* Ru-Cu-Al compound Ru₂CuAl₃ (space group P4/mmm): DFT-PBEsol cell parameter a 3.031 Å, lattice constant c 8.567 Å
* Au5Sn (space group R32), V substituting for Au (next to 9 Au and 3 Sn), 1 in 20: DFT-PBEsol cell parameter a 5.084 Å, lattice constant c 14.30 Å, ⟨d⟩ from the doped site to its 12 NNs 2.894 Å, relative change in volume per atom -0.528 %
* SnSi₇Ge₈ (space group P3m1): DFT-r2SCAN cell parameter a 7.906 Å, lattice constant c 6.530 Å
* Be2Ge2P3Sb (space group C2): DFT-r2SCAN cell parameter a 11.97 Å, lattice parameter b 5.357 Å, lattice constant c 5.362 Å, mass density 4.079 g/cm3, average nearest-neighbor distance 2.247 Å, conventional unit cell angle β 116.5 °
* Ti-Al compound TiAl₂ (space group Cmmm), Si_Al (site 1 of 3), 1/24 substitution: DFT-r2SCAN cell parameter a 3.897 Å, lattice parameter b 12.08 Å, lattice constant c 3.980 Å, ⟨d⟩ from the doped site to its 12 NNs 2.775 Å, relative change in volume per atom -0.525 %
* Pb₃O₄ (trilead tetraoxide) (space group Pbam), Se_O (4-fold site), 1/16 substitution: DFT-HSE06 cell parameter a 7.572 Å, lattice parameter b 10.27 Å, lattice constant c 3.473 Å, ⟨d⟩ from the doped site to its 4 NNs 2.881 Å, relative change in volume per atom 9.957 %
* HgIn₄P₄S (space group R3m), Se_S, 1/4 substitution: DFT-r2SCAN cell parameter a 4.182 Å, lattice constant c 51.42 Å, ⟨d⟩ from the doped site to its 4 NNs 2.690 Å, relative change in volume per atom 0.550 %
* La-Cu-Zn-Ga compound La₂CuZn₄Ga₃ (space group C222), Ag_Zn (site 3 of 3), 1/12 substitution: DFT-r2SCAN cell parameter a 6.110 Å, lattice parameter b 6.100 Å, lattice constant c 10.36 Å, ⟨d⟩ from the doped site to its 5 NNs 2.650 Å, relative change in volume per atom 0.693 %